First-principles data

crystal & space group & system & method & result \\
\hline
CsCl-type CoSi & - & - & DFT (LDA) & density of states N(E) averaged over approximately E$_F$ ± 0.2 eV 0.890 states/eV per atom; electron spin polarization in an energy window around E$_F$ -51.74 %; highest spin magnetic moment among all atomic sites 0.437 Bohr magnetons; ΔE relative to P213 215.4 meV/atom \\
RuWN$_2$ & #166 & on the lattice of TiWN2 & DFT-PBEsol & mean NN distance 2.123 Å; average distance from the Ru site to its 6 nearest neighbors 2.118 Å \\
Sc3InAlN5 & R3m & +1% biaxial strain in the (0001) plane & DFT-r2SCAN & volume 11.3 Å³/atom \\
ScCo$_4$Si & #187 & -1.2% biaxial strain in the (0001) plane & DFT-PBE & density of states N(E) averaged over approximately E$_F$ ± 0.2 eV 1.171 states/eV per atom; electron spin polarization in an energy window around E$_F$ -56.41 %; highest spin magnetic moment among all atomic sites 1.310 Bohr magnetons; energy relative to the unstrained structure 3.303 meV/atom; direction-averaged in-plane stress σ$_{ip}$ (positive for tension) -3.017 GPa \\